Al₄Te₄BrClI₂ [P1, no. 1] by HSE06+D3(BJ) => conduction-band effective mass 0.32 m0
Na3AsSe4 [I-43m] by mBJ => conduction-band effective mass 0.62 m0
Cu₂CdTiS₄ [I-42m, no. 121] by DFT (PBEsol) => conduction-band effective mass 0.82 m0
Sr₃Zn₂O₅ [Immm, no. 71] by vdW-DF2 => conduction-band effective mass 0.31 m0
SiGe₉ [Cm, no. 8] by DFT (r2SCAN) (remark: doubtful) => conduction-band effective mass 0.12 m0
YSAt [P2₁/m, no. 11] by HSE03 => conduction-band effective mass 1.13 m0
HgBeZnTe₃ [P3m1, no. 156] by DFT (r2SCAN) => conduction-band effective mass 0.10 m0
AgAuInAlS₂Se₂ [C2, no. 5] by OFR2 => conduction-band effective mass 0.20 m0